Relaxed structures from a DFT study of Zn on Al's site in Ga7AlAs8 (F-43m)

They can include metastable forms and reference structures, such as a clean host or a free molecule. Learned potentials proposed many of the starting structures, and made any amorphous part.

A periodic cell (Al3As32Ga28Zn, charge -1), relaxed in r2SCAN with forces of up to 0.15 eV/Å left:
64
Lattice="0 11.3396 0 -11.3396 0 0 0 0 11.3396" pbc="T T T"
Ga -5.668 5.668 -0.001
Al -0.003 5.665 0.003
Al -5.671 11.332 0.002
As -7.084 1.415 1.409
As -1.417 1.42 1.416
As -9.919 4.251 1.408
As -4.248 4.251 1.422
As -7.085 7.087 1.421
As -1.414 7.086 1.413
As -9.918 9.919 1.416
As -4.249 9.923 1.414
Ga -8.499 0.001 2.835
Ga -2.835 0.002 2.836
Ga -11.334 2.837 2.834
Ga -5.692 2.845 2.84
Ga -8.489 5.642 2.841
Ga -2.848 5.698 2.846
Ga -11.334 8.499 2.834
Ga -5.638 8.488 2.846
As -1.424 4.252 4.247
As -9.914 7.079 4.25
As -7.083 9.913 4.248
As -1.413 9.923 4.248
As -9.929 1.407 4.255
As -4.254 1.423 4.251
As -7.062 4.272 4.26
As -4.277 7.06 4.278
Ga -8.486 2.85 5.628
Ga -2.846 8.49 5.637
Ga -2.842 2.844 5.689
Zn -5.672 5.665 5.676
Ga 0.001 5.666 5.666
Ga -8.492 8.492 5.687
Ga -5.668 11.338 5.667
Al -0.002 11.333 5.67
As -7.079 1.433 7.079
As -1.41 1.415 7.084
As -9.903 4.257 7.08
As -4.259 4.271 7.063
As -7.065 7.077 7.063
As -1.422 7.086 7.083
As -9.918 9.926 7.084
As -4.25 9.914 7.083
Ga -8.496 0.01 8.494
Ga -2.836 0 8.499
Ga -11.328 2.84 8.493
Ga -5.631 2.85 8.487
Ga -2.841 5.643 8.491
Ga -8.487 5.705 8.487
Ga -11.336 8.502 8.499
Ga -5.692 8.494 8.491
As -9.92 1.417 9.921
As -4.257 1.405 9.929
As -1.407 4.25 9.918
As -7.08 4.257 9.903
As -9.931 7.08 9.929
As -4.254 7.081 9.912
As -7.086 9.928 9.917
As -1.417 9.92 9.92
Ga -8.493 2.841 11.328
Ga -2.835 2.837 11.332
Ga -8.5 8.501 11.332
Ga -2.838 8.499 11.334
Ga -11.338 11.338 11.338

A periodic cell (Al7As64Ga56Zn, charge -1), relaxed in r2SCAN:
128
Lattice="-11.3396 0 11.3396 0 11.3396 11.3396 -11.3396 11.3396 0" pbc="T T T"
As -1.418 1.418 1.417
As -4.25 4.252 1.412
As -7.087 7.089 1.411
As -9.921 9.923 1.417
Ga -5.668 2.835 2.834
Ga -8.505 5.672 2.833
As -7.088 9.928 4.25
As -4.253 1.413 4.252
As -7.087 4.254 4.252
As -1.413 4.252 4.25
As -9.928 7.088 4.251
As -4.254 7.087 4.253
As -12.754 9.926 4.257
As -9.925 12.756 4.258
Ga -8.505 2.834 5.67
Ga -2.834 2.835 5.667
Al -5.669 5.67 5.668
Ga -8.505 8.506 5.667
Al -11.338 11.34 5.665
As -7.086 1.413 7.086
As -9.926 4.252 7.087
As -4.253 4.254 7.086
As -12.766 7.087 7.085
As -7.085 7.086 7.084
As -1.412 7.089 7.087
As -15.591 9.912 7.086
As -9.922 9.924 7.084
As -4.25 9.928 7.088
As -12.755 12.757 7.083
As -7.086 12.766 7.085
As -9.911 15.593 7.086
Ga -5.67 2.834 8.504
Ga -8.505 5.669 8.504
Ga -2.834 5.672 8.505
Ga -11.341 8.499 8.498
Ga -5.668 8.506 8.504
Ga -14.179 11.338 8.498
Ga -8.498 11.342 8.498
Ga -11.336 14.18 8.498
As -9.921 1.419 9.92
As -12.754 4.26 9.923
As -7.087 4.252 9.926
As -15.592 7.086 9.911
As -9.923 7.085 9.923
As -4.252 7.088 9.927
As -18.421 9.926 9.923
As -12.758 9.921 9.92
As -7.085 9.923 9.921
As -1.418 9.923 9.92
As -15.594 12.756 9.923
As -9.921 12.758 9.921
As -4.259 12.756 9.924
As -12.756 15.595 9.922
As -7.086 15.593 9.911
As -9.924 18.422 9.924
Ga -11.339 0.001 11.338
Al -11.339 5.667 11.338
Ga -14.18 8.499 11.336
Ga -8.498 8.499 11.341
Al -17.013 11.34 11.338
Ga -11.339 11.338 11.339
Al -5.666 11.34 11.338
Ga -19.847 14.172 11.346
Ga -14.178 14.18 11.341
Ga -8.499 14.18 11.336
Al -11.339 17.013 11.338
Ga -14.171 19.848 11.347
Ga -17.008 17.009 11.35
As -9.923 4.259 12.754
As -12.755 7.085 12.754
As -7.085 7.087 12.766
As -15.593 9.924 12.755
As -9.92 9.92 12.759
As -4.257 9.926 12.753
As -18.42 12.756 12.753
As -12.757 12.757 12.757
As -7.084 12.757 12.754
As -15.591 15.592 12.767
As -9.922 15.595 12.755
As -12.753 18.421 12.752
Ga -14.173 5.669 14.173
Ga -17.01 8.506 14.172
Ga -11.337 8.498 14.18
Ga -19.846 11.35 14.17
Ga -14.18 11.342 14.179
Ga -8.498 11.337 14.179
Ga -22.67 14.173 14.17
Ga -17.037 14.191 14.19
Ga -11.341 14.18 14.178
Ga -19.827 16.982 14.19
Ga -14.189 17.038 14.189
Ga -16.98 19.829 14.189
Ga -11.347 19.848 14.171
Ga -14.172 22.672 14.171
As -9.911 7.087 15.592
As -12.756 9.924 15.592
As -7.086 9.911 15.591
As -15.592 12.768 15.592
As -9.923 12.756 15.593
As -18.412 15.608 15.606
As -12.767 15.592 15.591
As -15.606 18.413 15.605
Ga -14.172 8.506 17.009
Ga -17.008 11.35 17.008
Al -11.339 11.34 17.012
Ga -19.827 14.191 16.98
Ga -14.19 14.191 17.036
Ga -22.668 17.009 17.008
Zn -17.009 17.012 17.009
Ga -11.35 17.009 17.008
Ga -19.828 19.829 17.037
Ga -14.189 19.829 16.98
Ga -17.009 22.667 17.008
As -9.924 9.926 18.42
As -12.753 12.756 18.419
As -15.607 15.608 18.411
As -18.412 18.413 18.412
Ga -14.171 11.35 19.846
Ga -16.981 14.191 19.826
Ga -11.347 14.173 19.846
Ga -19.828 17.038 19.828
Ga -14.19 16.982 19.826
Ga -22.67 19.848 19.846
Ga -17.037 19.829 19.827
Ga -19.846 22.673 19.846
Ga -14.17 14.173 22.67
Ga -17.009 17.01 22.668
Ga -19.846 19.848 22.67

A periodic cell (Al3As32Ga28Zn, charge -1), relaxed in HSE06:
64
Lattice="0 11.3396 0 -11.3396 0 0 0 0 11.3396" pbc="T T T"
Al -0.001 5.665 0.001
Al -5.67 11.335 0.002
As -7.084 1.414 1.407
As -1.415 1.416 1.415
As -9.922 4.252 1.407
As -4.25 4.252 1.419
As -7.083 7.088 1.42
As -1.412 7.083 1.41
As -9.919 9.921 1.415
As -4.252 9.923 1.41
Ga -8.501 0.003 2.834
Ga -11.334 2.835 2.834
Ga -5.689 2.842 2.839
Ga -8.493 5.646 2.839
Ga -2.844 5.693 2.845
Ga -11.336 8.5 2.833
Ga -5.641 8.492 2.845
Ga -2.835 11.338 2.834
As -7.076 4.26 4.248
As -7.086 9.916 4.249
As -9.93 1.407 4.256
As -4.25 1.421 4.251
As -1.418 4.25 4.25
As -9.913 7.087 4.251
As -4.264 7.071 4.262
As -1.411 9.924 4.25
Ga -8.489 2.846 5.633
Ga -2.846 8.49 5.638
Ga -2.839 2.843 5.691
Ga -11.338 5.671 5.668
Zn -5.672 5.663 5.673
Ga -8.493 8.497 5.692
Ga -5.667 11.336 5.667
Al -0.002 11.334 5.668
As -7.081 1.427 7.079
As -1.406 1.412 7.083
As -9.909 4.254 7.079
As -4.25 4.259 7.077
As -7.077 7.084 7.076
As -1.421 7.09 7.084
As -9.925 9.929 7.083
As -4.247 9.915 7.085
Ga -8.494 0.003 8.494
Ga -2.836 0.004 8.5
Ga -11.331 2.841 8.495
Ga -5.636 2.845 8.489
Ga -2.839 5.646 8.492
Ga -8.491 5.699 8.489
Ga -11.333 8.5 8.5
Ga -5.692 8.497 8.491
As -9.917 1.416 9.914
As -4.257 1.408 9.93
As -7.081 4.254 9.907
As -1.409 4.253 9.923
As -9.929 7.079 9.93
As -4.25 7.087 9.912
As -7.082 9.928 9.924
As -1.415 9.921 9.916
Ga -11.336 -0.001 11.334
Ga -8.497 2.84 11.328
Ga -2.835 2.835 11.335
Ga -5.667 5.67 11.335
Ga -8.5 8.5 11.334
Ga -2.834 8.501 11.334

A periodic cell (Al3As32Ga28Zn, net moment 1 μB), relaxed in HSE06:
64
Lattice="0 11.3396 0 -11.3396 0 0 0 0 11.3396" pbc="T T T"
Al 0 5.669 0.003
Al -5.666 11.336 0.003
As -7.088 1.415 1.409
As -1.419 1.413 1.412
As -9.922 4.248 1.409
As -4.25 4.252 1.415
As -7.083 7.088 1.416
As -1.415 7.081 1.408
As -9.922 9.917 1.412
As -4.255 9.921 1.408
Ga -8.498 0.006 2.836
Ga -11.331 2.838 2.836
Ga -5.673 2.847 2.842
Ga -8.489 5.663 2.842
Ga -2.838 5.696 2.847
Ga -11.338 8.505 2.833
Ga -5.638 8.497 2.848
Ga -2.831 11.337 2.833
As -4.249 1.415 4.248
As -1.421 4.247 4.247
As -7.086 4.25 4.245
As -9.919 7.088 4.248
As -7.089 9.915 4.246
As -1.413 9.922 4.248
As -9.931 1.405 4.251
As -4.271 7.063 4.259
Ga -8.491 2.845 5.644
Ga -2.843 8.493 5.638
Ga -5.664 0 5.668
Ga -2.83 2.841 5.692
Ga -11.335 5.673 5.668
Zn -5.667 5.668 5.677
Ga -8.494 8.505 5.693
Al -0.001 11.335 5.669
As -7.083 1.42 7.079
As -1.407 1.41 7.085
As -4.257 4.247 7.071
As -9.915 4.253 7.078
As -7.089 7.077 7.07
As -1.424 7.087 7.081
As -9.928 9.929 7.084
As -4.249 9.912 7.081
Ga -8.493 0.005 8.499
Ga -2.831 0.007 8.503
Ga -11.329 2.843 8.499
Ga -5.637 2.844 8.493
Ga -8.491 5.698 8.494
Ga -2.837 5.654 8.49
Ga -11.329 8.505 8.504
Ga -5.683 8.498 8.489
As -9.921 1.414 9.916
As -4.258 1.405 9.928
As -1.414 4.25 9.918
As -7.082 4.253 9.907
As -9.931 7.077 9.928
As -4.254 7.083 9.908
As -7.085 9.922 9.919
As -1.419 9.918 9.915
Ga -11.332 0.003 11.338
Ga -8.492 2.844 11.331
Ga -2.832 2.839 11.336
Ga -5.665 5.672 11.337
Ga -8.498 8.504 11.335
Ga -2.831 8.505 11.337

A periodic cell (Al3As32Ga28Zn, charge -1), relaxed in DD-RSH-CAM:
64
Lattice="0 11.3396 0 -11.3396 0 0 0 0 11.3396" pbc="T T T"
Al -0.003 5.665 0.003
Al -5.67 11.334 0.003
As -7.084 1.411 1.402
As -1.415 1.416 1.414
As -9.925 4.253 1.403
As -4.249 4.252 1.418
As -7.084 7.088 1.419
As -1.408 7.083 1.407
As -9.919 9.921 1.414
As -4.252 9.927 1.406
Ga -8.501 0.002 2.834
Ga -2.835 0 2.833
Ga -11.335 2.835 2.833
Ga -5.688 2.838 2.835
Ga -8.497 5.648 2.835
Ga -2.841 5.693 2.842
Ga -11.335 8.5 2.833
Ga -5.641 8.495 2.842
As -7.083 4.253 4.239
As -1.418 4.25 4.25
As -7.087 9.917 4.248
As -9.935 1.402 4.257
As -4.25 1.42 4.251
As -9.913 7.087 4.251
As -4.259 7.076 4.257
As -1.407 9.928 4.25
Ga -8.493 2.843 5.633
Ga -2.842 8.494 5.638
Ga -2.835 2.838 5.69
Ga -11.338 5.671 5.668
Zn -5.674 5.661 5.675
Ga -8.497 8.501 5.691
Ga -5.667 11.336 5.668
Al -0.003 11.333 5.669
As -7.081 1.428 7.08
As -1.402 1.409 7.082
As -9.908 4.254 7.079
As -4.241 4.252 7.083
As -7.084 7.093 7.083
As -1.42 7.09 7.085
As -9.928 9.934 7.082
As -4.246 9.916 7.085
Ga -8.494 0.005 8.494
Ga -2.835 0.003 8.501
Ga -11.329 2.841 8.495
Ga -5.635 2.842 8.492
Ga -2.835 5.647 8.496
Ga -8.495 5.7 8.493
Ga -11.334 8.5 8.5
Ga -5.691 8.501 8.495
As -9.918 1.415 9.914
As -4.258 1.403 9.935
As -7.081 4.254 9.906
As -1.404 4.254 9.926
As -9.935 7.077 9.935
As -4.25 7.088 9.912
As -7.082 9.932 9.928
As -1.414 9.921 9.916
Ga -11.336 -0.001 11.335
Ga -8.497 2.839 11.326
Ga -2.835 2.835 11.335
Ga -5.668 5.67 11.335
Ga -8.501 8.501 11.335
Ga -2.834 8.501 11.333

A periodic cell (Al3As32Ga28Zn, net moment 1 μB), relaxed in DD-RSH-CAM:
64
Lattice="0 11.3396 0 -11.3396 0 0 0 0 11.3396" pbc="T T T"
Al -0.001 5.668 0.005
Al -5.667 11.335 0.005
As -7.087 1.411 1.404
As -1.418 1.413 1.411
As -9.925 4.249 1.405
As -4.249 4.252 1.415
As -7.083 7.088 1.415
As -1.411 7.081 1.404
As -9.922 9.918 1.412
As -4.255 9.924 1.404
Ga -8.498 0.005 2.835
Ga -2.83 -0.001 2.833
Ga -11.332 2.838 2.835
Ga -5.673 2.843 2.838
Ga -8.493 5.664 2.838
Ga -2.835 5.696 2.844
Ga -11.336 8.506 2.833
Ga -5.638 8.5 2.844
As -4.249 1.415 4.248
As -7.093 4.244 4.237
As -1.421 4.247 4.247
As -9.92 7.088 4.248
As -7.09 9.915 4.246
As -1.409 9.926 4.248
As -9.937 1.4 4.253
As -4.266 7.068 4.254
Ga -8.494 2.841 5.644
Ga -2.839 8.496 5.638
Ga -5.664 0 5.668
Ga -2.827 2.837 5.691
Ga -11.335 5.672 5.668
Zn -5.669 5.665 5.679
Ga -8.498 8.509 5.692
Al -0.002 11.334 5.67
As -7.083 1.421 7.079
As -1.402 1.406 7.084
As -4.248 4.241 7.078
As -9.914 4.253 7.079
As -7.095 7.086 7.077
As -1.424 7.087 7.081
As -9.931 9.934 7.084
As -4.248 9.912 7.081
Ga -8.493 0.007 8.499
Ga -2.831 0.006 8.503
Ga -11.328 2.843 8.5
Ga -5.636 2.841 8.497
Ga -8.495 5.699 8.498
Ga -2.834 5.654 8.494
Ga -11.33 8.505 8.504
Ga -5.683 8.502 8.493
As -9.921 1.414 9.916
As -4.259 1.4 9.934
As -7.082 4.253 9.906
As -1.409 4.251 9.922
As -9.937 7.075 9.933
As -4.254 7.083 9.908
As -7.084 9.928 9.923
As -1.418 9.918 9.915
Ga -11.332 0.003 11.338
Ga -8.492 2.844 11.329
Ga -2.831 2.839 11.336
Ga -5.665 5.672 11.337
Ga -8.498 8.504 11.335
Ga -2.831 8.504 11.335
